wurtzite copper(I) chloride (space group P6$_{3}$mc), (11-20) slab, slab thickness = 9.3 Å by rSCAN -> calculated lowest direct band-gap energy E$_{dir}$ 1.651 eV [measured: bulk CuCl (zincblende, F-43m): band gap 3.4 eV]
ordered Si$_{0.5}$Sn$_{0.5}$ (space group P6$_{3}$/mmc), (0001) slab, film thickness: 20.7 Å, termination: H by HSE06@PBE -> calculated lowest direct band-gap energy E$_{dir}$ 0.947 eV
ordered Sc$_{0.5}$In$_{0.5}$N (space group P4/mmm), (110) slab, slab thickness = 4.6 Å by DFT-PBE (remark: doubtful: the gap is so narrow that the bands may be crossed or inverted) -> calculated lowest direct band-gap energy E$_{dir}$ 0.597 eV
AlTaO4, (001) film, about 10 Å thick, with Te for the outermost O by HSEsol -> calculated lowest direct band-gap energy E$_{dir}$ 0.638 eV
ordered ZnS$_{0.75}$Se$_{0.25}$ (space group P3m1) by PBE+D3 -> calculated lowest direct band-gap energy E$_{dir}$ 1.796 eV
rock-salt AgCl (space group Fm-3m), (001) surface, 14.0 Å film by DFT-PBE -> calculated lowest direct band-gap energy E$_{dir}$ 2.303 eV [measured: bulk AgCl (Fm-3m): smallest direct gap 5.15 eV]
ordered SnSe$_{0.5}$S$_{1.5}$ (space group P-3m1), 2D form, 2-layer stack by PBE0@PBE -> calculated lowest direct band-gap energy E$_{dir}$ 2.655 eV
corundum-type gallium oxide, (0001) slab, slab thickness = 9.0 Å by HSE06@PBE -> calculated lowest direct band-gap energy E$_{dir}$ 4.679 eV [measured: bulk Ga2O3 (α (corundum), R-3c): smallest direct gap 5.3 eV]
chalcopyrite BeSiAs$_{2}$ by DFT-r2SCAN -> calculated lowest direct band-gap energy E$_{dir}$ 1.343 eV
Si3H, sheet by HSE06@PBE -> calculated lowest direct band-gap energy E$_{dir}$ 2.179 eV
aluminum monoxycarbide (space group P-6m2), (11-20) slab, slab thickness = 8.6 Å by r2SCAN+rVV10 -> calculated lowest direct band-gap energy E$_{dir}$ 2.900 eV
ordered Si$_{0.5}$Ge$_{0.5}$O$_{2}$ (space group P2$_{1}$) by HSE06@PBE -> calculated lowest direct band-gap energy E$_{dir}$ 6.515 eV